{"formula": "Li2 Na1 S3", "sg": "Amm2, #38", "xc": "PBEsol", "average nearest-neighbor distance around Li (CN = 6) [Å]": 2.684}
{"formula": "C1 Li2 O3", "sg": "C2/m, #12", "xc": "PBE", "average nearest-neighbor distance around Li (CN = 6) [Å]": 2.195}